CrB11S12O54 in P1 | r2SCAN+rVV10 | mass per unit volume 2.83 g/cm^3 | energy relative to competing phases 31 meV/atom | crystal binding energy relative to isolated atoms 5.14 eV atom⁻¹
Y2PdGe in Fm-3m | r2SCAN+rVV10 | mass per unit volume 6.79 g/cm^3 | energy relative to competing phases 121 meV/atom | crystal binding energy relative to isolated atoms 5.17 eV atom⁻¹ | electronic density of states at the Fermi level N(EF) 0.46 per eV per atom
CuIn31P32 in P-43m | r2SCAN+rVV10 | mass per unit volume 4.75 g/cm^3 | energy relative to competing phases 28 meV/atom | crystal binding energy relative to isolated atoms 3.44 eV atom⁻¹ | electronic density of states at the Fermi level N(EF) 0.24 per eV per atom
Ca2NBr in R-3m | r2SCAN | mass per unit volume 3.55 g/cm^3 | energy relative to competing phases -126 meV/atom | crystal binding energy relative to isolated atoms 4.21 eV atom⁻¹